First-principles data

| compound | case | functional | remark | total spin magnetization in charge state +1 [μB] | shortest bond distance from the C atom, to a neighbouring O, charge state +1 [angstrom] | IAO partial charge on C (charge state +1) [e] | max. Hirshfeld spin per atom (C, q = +1) [μB] |
|---|---|---|---|---|---|---|---|
| C on Si's site near the interface of SiO2 on 4H-SiC(11-20) | 0.9 Å into the 4H-SiC from interface 1, at a site bonded to 3 C + 1 O | DFT-HSE06 | one site in one model | 1 | 1.302 | 0.41 | 0.55 |